We ran LAK on r2SCAN geometries on a Ga atom (bonded to 5 O; to 4 O without the defect; 2.87 Å from the defect) at interstitial H (charge -1; as a hydroxyl; nearest metals Zn at 2.3 Å, In at 2.6 Å, In at 2.7 Å, In at 2.8 Å and Ga at 2.9 Å) in low-density a-InGaZnO4 model with ρ = 4.75 g·cm⁻³ (remark: such values missed their lab check; a learned potential made the glass; metals trap two of the electrons, and in HSE06 such forms are almost never as stable as charge +1; includes a lasting rearrangement of the glass) and found that its nuclear quadrupole coupling constant C_Q of ⁷¹Ga is 16.1 MHz.